Computed values

Compound	Symmetry	Functional	Bulk modulus [GPa]
GaPt6Sc	P4/mmm, No. 123	r²SCAN	229
C6H5N3	P21/m, No. 11	r2SCAN+rVV10	15